TASK predicts that a missing oxygen atom with 2 added hydrogen atoms near the interface of Al$_2$O$_3$ with the cation-terminated In$_{0.5}$Ga$_{0.5}$As(001) substrate (0.1 Å beneath interface 1 in In$_{0.5}$Ga$_{0.5}$As, upper cation-terminated (001) In$_{0.5}$Ga$_{0.5}$As–Al$_2$O$_3$ interface) (remark: one site in one model; the same calculation in HSE06 missed its lab check) has an energy of the +2/0 transition level relative to the valence-band edge of In$_{0.5}$Ga$_{0.5}$As of 0.21 eV.